First-principles data

When Hf2Zr3N4 [P-3m1] is calculated with r2SCAN, the density is 9.57 g/cm3, the decomposition energy ΔE<sub>d</sub> (compound minus competing phases) is 39 meV/atom, the crystal binding energy relative to isolated atoms is 7.17 eV per atom and the density of states at the Fermi level is 0.45 per eV per atom.

When InGeO<sub>2</sub> [#166] is calculated with r2SCAN, the density is 6.26 g/cm3, the decomposition energy ΔE<sub>d</sub> (compound minus competing phases) is 277 meV/atom, the crystal binding energy relative to isolated atoms is 4.21 eV per atom and the density of states at the Fermi level is 0.12 per eV per atom.

We ran r2SCAN on SnHf<sub>3</sub>O [#63] and found that its density is 12.76 g/cm3, its decomposition energy ΔE<sub>d</sub> (compound minus competing phases) is 170 meV/atom, its crystal binding energy relative to isolated atoms is 6.29 eV per atom and its density of states at the Fermi level is 0.48 per eV per atom.

When Y3PdO [Cmcm] is calculated with r2SCAN, the density is 6.22 g/cm3, the decomposition energy ΔE<sub>d</sub> (compound minus competing phases) is 59 meV/atom, the crystal binding energy relative to isolated atoms is 5.47 eV per atom and the density of states at the Fermi level is 0.73 per eV per atom.

We ran r2SCAN on CrMgLuS<sub>4</sub> [#74] and found that its density is 4.26 g/cm3, its decomposition energy ΔE<sub>d</sub> (compound minus competing phases) is 50 meV/atom and its crystal binding energy relative to isolated atoms is 4.70 eV per atom.

We ran r2SCAN on Zr<sub>2</sub>Y<sub>2</sub>N<sub>3</sub> [#12] and found that its density is 6.16 g/cm3, its decomposition energy ΔE<sub>d</sub> (compound minus competing phases) is 42 meV/atom, its crystal binding energy relative to isolated atoms is 6.53 eV per atom and its density of states at the Fermi level is 0.33 per eV per atom.

When Be<sub>2</sub>Si<sub>2</sub>AsP<sub>3</sub> [#5] is calculated with r2SCAN, the density is 2.92 g/cm3, the decomposition energy ΔE<sub>d</sub> (compound minus competing phases) is 4 meV/atom and the crystal binding energy relative to isolated atoms is 4.15 eV per atom.

When Pt<sub>2</sub>Te<sub>3</sub> [#166] is calculated with r²SCAN+rVV10, the density is 8.97 g/cm3, the decomposition energy ΔE<sub>d</sub> (compound minus competing phases) is 82 meV/atom, the crystal binding energy relative to isolated atoms is 4.28 eV per atom and the density of states at the Fermi level is 0.28 per eV per atom.

We ran r2SCAN on BaCuO2 [P4/mmm] and found that its density is 6.41 g/cm3, its decomposition energy ΔE<sub>d</sub> (compound minus competing phases) is 66 meV/atom, its crystal binding energy relative to isolated atoms is 4.70 eV per atom and its density of states at the Fermi level is 0.09 per eV per atom.

When SnZnSbAs [#9] is calculated with r²SCAN+rVV10, the density is 5.67 g/cm3, the decomposition energy ΔE<sub>d</sub> (compound minus competing phases) is 12 meV/atom and the crystal binding energy relative to isolated atoms is 2.91 eV per atom.

We ran r2SCAN on half-Heusler CoMnSb [#216] and found that its density is 7.84 g/cm3, its decomposition energy ΔE<sub>d</sub> (compound minus competing phases) is 48 meV/atom, its crystal binding energy relative to isolated atoms is 3.64 eV per atom and its density of states at the Fermi level is 0.68 per eV per atom.

We ran LDA on NaBa3Ti5Ta3O21 [Cmc21] and found that its density is 6.33 g/cm3 and its decomposition energy ΔE<sub>d</sub> (compound minus competing phases) is 30 meV/atom.